Computed values

At the r2SCAN+rVV10 level, the band of the bend of SH bonded to three Zn (the higher in wavenumber of 2 such; one mode per cell) at the reacting site after the step S-H* + HfCl4 → S-HfCl3* + HCl on mixed adlayer of H₂S, SH and H on sphalerite-structure ZnS(110), formed by adsorbing one molecule per top-layer Zn and dissociating a third of the molecules (1.2 nm² surface cell) (remark: the product may have lower forms) shows a harmonic vibrational frequency of 672 cm^-1 and a harmonic band position after H → D exchange of 484 cm^-1.
According to rev-vdW-DF2, the sublimation In2(C2H6NO)2(Et)4(s) → In2(C2H6NO)2(Et)4(g) (C2H6NO has SMILES NCC[O-]) (molecular crystal, space group P21/c, 2 formula units per primitive cell, hypothetical packing copied from the Al analogue) (remark: this method missed its lab check on differences between like compounds) has a zero-point energy contribution to the sublimation enthalpy of -3.6 kJ/mol.
At the optB88-vdW//rev-vdW-DF2 level, AlH(Me-amd) adsorbed on Al-terminated NiAl(100) (Me-amd: N,N'-dimethylacetamidinate) (remark: the same calculation in rev-vdW-DF2 missed its lab check) shows a formation energy referenced to solid Al and gas-phase CH₄, NH₃ and H₂ of 0.68 eV.
According to GGA-PBEsol, a fluorine–vacancy defect pair (F(O)–v(O)) in monoclinic ZrO₂ (at the energy minimum of the migration path) (remark: a rival form or path lies close; not checked against measurements) has a minimum principal component of the elastic dipole tensor, charge state +1, Fermi level at the valence band maximum (positive for expansion) of -4.8 eV, a middle principal elastic dipole moment at charge +1, Fermi level at VBM (sign convention: positive expands the crystal) of -1.7 eV and a highest principal component of the elastic dipole tensor, P_max (charge state +1, Fermi level at the valence band maximum, positive for expansion of the host) of 1.8 eV.
At the BEEF-vdW on rev-vdW-DF2 geometries level, an ordered monolayer of the phosphonic acid C6H7O3P (R-PO(OH)2 → RPO3H* + ½ H2, R = phenyl) on bare (0001) surface of θ-TaN ending in an Ta layer (3.36 molecules per square nanometre, with 1 in the computational cell) (remark: this kind of calculation missed its lab check; such changes were mostly too negative; a packing that reacted further is lower, so the layer may not last) shows a coating-induced work function change of -3.03 eV.
At the r2SCAN+rVV10 level, the reaction Ta-N + HBr → Ta-Br + H-N of one molecule with one Ta-N bond in a-Ta₃N₅ (for a single typical 2.04 Å bond, target Ta 5-fold coordinated by N, leaving N 4-fold by Ta at 97°, 98° and 140° to the bond) (remark: a learned potential made the glass) shows a computed Eg(Γ) before the molecule arrives of 1.62 eV.
According to LAK on r2SCAN geometries, a Ga atom (bonded to 4 O; 3.81 Å from the defect) at an O vacancy holding one H (charge -1; as H on metal; the missing O was bonded to 1 Ga and 3 Zn; nearest metals Zn at 1.7 Å, Ga at 1.7 Å, Zn at 1.8 Å, Zn at 2.1 Å and Zn at 3.7 Å) in amorphous gallium zinc oxide with an atomic Ga:Zn ratio of 1:1 (remark: such values missed their lab check; a learned potential made the glass; it may ionize in a larger cell; metals trap two of the electrons) has a ⁷¹Ga quadrupole coupling constant (C_Q) of -11.3 MHz.
At the ωB97M-V//ωB97X-D3(BJ) level, the gas-phase dissociation Cu(nacnac)(SMe2)⁻ (in loosely held pieces) → Cu(SMe2)⁻ (as loosely held pieces) + nacnac (nacnac: N,N'-dimethyl-2,4-pentanediiminato) (remark: not checked against measurements; a ground state's spin is unsure; the ion is at best metastable; a dipole-bound anion wouldn't show in this basis) shows a dissociation energy D_0 of 2.35 eV.
At the harmonic transition-state theory on optB88-vdW//rev-vdW-DF2 level, Al(CH₃)₂Cl* → Al(CH₃)Cl* + CH₃* on F-precovered (11.9 nm⁻²) Al/Rh-terminated RhAl(110) (supercell area of 1.01 nm²) (remark: the same calculation in rev-vdW-DF2 missed its lab check on clean surfaces' barriers; the surface itself rearranges; the layer rearranges into a higher form than its reference, and a lower one may exist; an adsorbed state may be short-lived; it may split as it lands; the layer has a lower arrangement that the search missed; the saddle has no imaginary mode on a rigid slab; may include a further rebuilding of the surface; may be too fast, as any rise to the separated fragments isn't counted) shows a log10 of the rate constant of the forward reaction in s⁻¹ at 200 °C of 12.2, a log10 of the rate constant of the forward reaction in s⁻¹ at 300 °C of 12.2 and a log10 of the rate constant of the forward reaction in s⁻¹ at 400 °C of 12.3.
At the PBEsol on HSE06 geometries level, an indium antisite on the phosphorus site (In(P)) in cubic InP (F-43m, No. 216) (charge 0, spin 1, about C3v symmetry, nucleus: In with 4 In at 2.65 to 2.79 Å, part of the defect and with the most spin) shows a local spin population from Voronoi analysis of 0.494 electrons.
According to transition-state theory on r2SCAN+rVV10, the reaction O-Sn(tBu)(NMe2)2* + H2O → O-Sn(tBu)(NMe2)(OH)* + HNMe2 (co-reactant's ligand exchange; following O-H* + Sn(tBu)(NMe2)3 → O-Sn(tBu)(NMe2)2* + HNMe2; the grafted Sn is bonded to one O of the surface) on hydroxylated bixbyite In₂O₃(111) with 3.4×10¹⁴ cm⁻² bridging OH groups (1.78 nm² supercell) (remark: this method missed its lab check on barriers; a higher saddle may lie on the way) has a log10 k_ads→TS (k in s⁻¹) at 300 °C of 3.3 and a log10 k_ads→TS (k in s⁻¹) at 400 °C of 4.6.
According to r²SCAN, Nb migration by the interstitial mechanism in MoP (P-6m2) (remark: not checked against measurements) has a migration energy in the (001) plane of 1.45 eV, a barrier to long-range 3D migration of 1.77 eV, a solution energy at the highest saddle point, relative to bulk Nb of 8.08 eV, a relative energy of the true interstitial configuration, referenced to the most stable configuration with the atom on a host site of 0.60 eV and an activation energy for migration as a true interstitial, with no stop on a host atom's site of 0.84 eV.
According to LAK on r2SCAN geometries, an O atom (bonded to 1 In and 2 Ga; 3.05 Å from the defect) at interstitial H (charge +1; as a hydroxyl; nearest metals Ga at 2.3 Å, Ga at 2.5 Å, In at 2.5 Å, Ga at 2.6 Å and Ga at 3.0 Å) in amorphous indium gallium oxide with an atomic In:Ga ratio of 1:5 (remark: such values missed their lab check; a learned potential made the glass) has a ¹⁷O quadrupole coupling C_Q (eQV_zz/h) of 3.73 MHz.
At the r2SCAN+rVV10 level, the band of the rock of CH3 bonded to Si (mixed with the antisymmetric Si-C stretch of CH3 bonded to Si; the 2nd highest in wavenumber of 3 such; 2 modes per cell) at the reacting site after the step O-H* + SiMe3(NMe2) → O-SiMe3* + HNMe2 on α-quartz SiO₂(0001) with 9.7 geminal silanols per nm² (1.4 nm² surface cell) (remark: not checked against measurements; the product may have lower forms) shows an infrared intensity per cell for polarization perpendicular to the surface of 5.7 km/mol.
At the r2SCAN+rVV10 level, the band of the Si-N stretch of NH bonded to two Si (mixed with the Si-N stretch of NH2 bonded to Si; one mode per cell) at the reacting site after the step N-H* + Hf(NMe2)4 → N-Hf(NMe2)3* + HNMe2 on amorphous Si₃N₄ slab bearing 4.3 NH₂ and 4.3 NH per square nanometer of surface (1.2 nm² surface cell) (remark: not checked against measurements; one small patch, and a learned potential made the glass; the product may have lower forms) shows an infrared intensity per cell for polarization perpendicular to the surface of 3.0 km/mol.
At the PBE0-D3(BJ)//ωB97X-D3(BJ) level, gaseous WO2(OtBu)2 (name: bis(tert-butoxo)dioxotungsten) (remark: not checked against measurements; an electronic state is unsure) shows a vertical IP of 9.94 eV.
At the r2SCAN-D4//ωB97X-D3(BJ) level, the gas-phase dissociative ionization e⁻ + ZnH(SMe) → ZnH + SMe⁺ (rearranged) + 2 e⁻ (remark: not checked against measurements) shows a thermochemical threshold Eth(0 K) of 11.24 eV.
At the LC-ωPBE-D3(BJ)/SMD//B3LYP-D4 level, the aqueous cleavage of the Ti-O bond of Ti(OH)3-OTi(OH)3 (a cluster model of TiO2) by OH⁻ (6 further explicit waters, etchant at 1 mol/L, hydrolysis) (remark: this method missed its lab check; the change with temperature is unreliable; the metal has fewer neighbors than in many solids, so may react far more easily than its film; the metal may hold too few waters; ωB97M-V's barriers on metals are below measured ones; forms with a further bridge, which can be much lower, were left out) shows a log10 of the per-bond transition state theory rate in s⁻¹ at 80 °C in 1 M etchant of 7.0.
At the TASK on r2SCAN+rVV10 geometries level, a short-circuited W(110)/Hf₀.₅Zr₀.₅O₂(001)/W(110) capacitor with a polar Pca2_1 film (8 cation monolayers, chemically ordered alloy, epitaxially strained bcc W, ideal abrupt monodomain, nonpolar reference cubic fluorite, Nb substituted for the electrode metal in the plane next to the film at the top interface, P pointing toward the bottom, away from the top interface) (remark: not checked against measurements) shows a ΔSBH_n (top interface, relative to unmodified) of -0.44 eV.
At the rev-vdW-DF2 on r2SCAN+rVV10 geometries level, the reaction Si-Si + H2S → Si-SH + H-Si of one molecule with one Si-Si bond in hydrogenated amorphous silicon carbide (a-SiC:H, 42 at.% H, Si₄₀C₄₄H₆₀ cell) (at one 2.39 Å bond picked for a low product, with the attacked Si bonded to 2 C and 2 Si, and the leaving Si to 1 H, 2 C and 1 Si at angles of 98°, 116° and 116° to the bond) (remark: barely checked against measurements; the glass is a bond-switching model; other bonds change too; probably about 0.2 eV too low, to judge by coupled cluster on molecules) shows a saddle-point energy (isolated molecule + pristine glass taken as zero) of 1.87 eV and an activation energy relative to the molecule's lowest-energy state next to the bond of 1.45 eV.
According to RPBE//r2SCAN+rVV10, the reaction Ag* + Cl* + CH3OH(g) → Ag vacancy + Ag(OCH3)(g) + HCl(g) at a top Ag atom (originally bonded to 4 Cl) on AgCl(100) (1.81 nm² cell) (remark: r2SCAN+rVV10 missed its lab check on which materials etch; the whole slab distorted, so it may not be the real surface) has a ΔE_overall per atom removed of 2.40 eV.
At the LAK on r2SCAN geometries level, an O atom (bonded to 1 In and 2 Ga; 2.84 Å from the defect) at an O vacancy (charge +2; the missing O was bonded to 2 In and 1 Ga; nearest metals Ga at 2.1 Å, In at 2.2 Å, In at 2.4 Å, Ga at 2.9 Å and Ga at 3.4 Å) in amorphous In-Ga oxide (In:Ga = 1:2) (remark: such values missed their lab check; a learned potential made the glass) shows a ¹⁷O quadrupole coupling C_Q (eQV_zz/h) of 4.34 MHz.
At the r2SCAN+rVV10//rev-vdW-DF2 level, the reaction Pt(CH3)2(cod)(g) + 11 H2(g) → Pt(s) + 10 CH4(g) (cod: 1,5-cyclooctadiene) (remark: this method missed its lab check, putting depositions too far uphill) shows a ΔE_elec of reaction of -11.03 eV, a Gibbs reaction energy at 200 °C, all gases at 1 bar each of -9.11 eV, a Gibbs reaction energy at 300 °C, all gases at 1 bar each of -9.02 eV and a Gibbs reaction energy at 400 °C, all gases at 1 bar each of -8.88 eV.
At the r2SCAN+rVV10 level, the band of the symmetric C-H stretch of CH3 bonded to C (4 modes per cell) at the reacting site after the step Hf(NEtMe)4 → Hf(NEtMe)3* + NEtMe* on p(2×2) asymmetric-dimer phase of bare Ge(100) (1.3 nm² surface cell) (remark: the product may have lower forms) shows an intensity-weighted band centre (harmonic) of 3005 cm^-1, an anharmonic wavenumber estimated from a Morse potential of 2875 cm^-1 and a harmonic band position after H → D exchange of 2162 cm^-1.
According to harmonic transition-state theory on optB88-vdW//rev-vdW-DF2, the reaction Hf(NH3)CpCl2* → Hf(NH2)CpCl2* + H* on Hf/N-terminated HfN(100) (remark: the same calculation in rev-vdW-DF2 missed its lab check on barriers; the barrier may be too low, as DFT didn't follow the whole path) has a log10 of the rate constant of the forward reaction in s⁻¹ at 200 °C of 7.8, a log10 of the rate constant of the forward reaction in s⁻¹ at 300 °C of 8.7, a log10 of the rate constant of the forward reaction in s⁻¹ at 400 °C of 9.4 and a lg(k_rev/s⁻¹) at 300 °C, site-normalised, unit coverages of -9.1.
At the ωB97X-D3(BJ) level, gaseous LaCl3(CO)⁻ (doublet, anion of: carbonyltrichlorolanthanum) shows a center-to-ligand d_min(La–Cl) of 2.671 angstrom, a longest La–Cl distance from the central atom to a ligand of 2.684 angstrom, a lanthanum–carbon distance of 2.535 angstrom, a smallest angle between La–C and La–Cl bonds at the same La atom of 106 °, a largest C–La–Cl bond angle of 110 ° and a minimum Cl-La-Cl angle of 108 °.
According to r²SCAN, an O atom (bonded to 2 In and 2 Zn; 2.94 Å from the defect) at an O vacancy holding two H (charge 0; as two H on metals; the missing O was bonded to 3 In and 1 Zn; nearest metals In at 2.0 Å, In at 2.1 Å, In at 2.4 Å, Zn at 2.7 Å and In at 3.3 Å) in amorphous In-Zn oxide (In:Zn = 2:1) (remark: not checked against measurements; a learned potential made the glass; with the core hole its sign may differ) has an initial-state contribution to the O 1s binding energy shift from the average over O atoms in the defect-free film of -0.12 eV and an initial-state chemical shift of the O 1s XPS binding energy from the same atom's defect-free value of -0.04 eV.
According to r2SCAN molecular dynamics, the recoil ejection of H from the surface of (100) face of Si₀.₅Ge₀.₅, 2×1 reconstructed and covered with one hydrogen per dimer atom, after gaining 3.3 HF units per square nanometer (H knocked outward at 0° to the surface normal, starting 1.79 Å below the highest atom, 1 H-Ge bond to the substrate, 1.22 nm² supercell at 0 K) (remark: not checked against measurements) has a recoil energy at the ejection threshold of 3.27 eV and a threshold recoil energy divided by the unrelaxed removal energy of 1.02.
According to r2SCAN on r2SCAN+rVV10 geometries, a surface Hf atom (bonded to 6 O, and to O of the adsorbate; 1.9 Å below the adsorbate-free surface's top heavy atom; one of 2 alike) beside the adsorbed product of the step Cr(CO)6 → Cr(CO)5* + CO on OH-terminated m-HfO₂(-111) (terminal OH: 2.3 nm⁻², bridging OH: 2.3 nm⁻²) (coverage 0.76 × 10¹⁴ cm⁻²) (remark: the product may have lower forms) has a Q_Bader of Hf (ground state) of 2.65 e and a spread of initial-state Hf 4f7/2 binding-energy shifts over like sites (maximum minus minimum) of 0.15 eV.
At the r²SCAN level, an O atom (bonded to 2 In and 1 Ga at 1.91 to 2.10 Å) in amorphous indium gallium oxide with an atomic In:Ga ratio of 3:1 (sample 5, generated by quenching, no defect introduced) (remark: such values missed their lab check; a learned potential made the glass) shows a ¹⁷O quadrupole coupling C_Q (eQV_zz/h) of 4.55 MHz and an electric field gradient asymmetry parameter of 0.33.
According to r²SCAN, a Ga dangling bond (backed by three N) after H addition, near the Al₂O₃/Al₀.₂₅Ga₀.₇₅N(0001) interface (d = 0.8 Å into Al₀.₂₅Ga₀.₇₅N, interface 1: Ga-polar Al₀.₂₅Ga₀.₇₅N(0001)/Al₂O₃) (remark: one site in one model; a lower structure may be missing; the passivant doesn't stay bonded at the defect; the defect moves or rebonds away from this site; its depth differs with its charge; not checked against measurements) has an energy required to remove the H atom to a free neutral atom at fixed defect charge +1 of 1.10 eV.
According to HSE06 on r2SCAN geometries, an O atom (bonded to 2 In and 1 Zn; 2.90 Å from the defect) at an O vacancy holding one H (charge +1; as H on metal; the missing O was bonded to 2 In and 2 Zn; nearest metals Zn at 1.9 Å, In at 2.2 Å, In at 2.3 Å, Zn at 2.7 Å and In at 3.8 Å) in amorphous indium zinc oxide with an atomic In:Zn ratio of 5:1 (remark: such values missed their lab check; a learned potential made the glass) has a ¹⁷O quadrupole coupling C_Q (eQV_zz/h) of 5.37 MHz.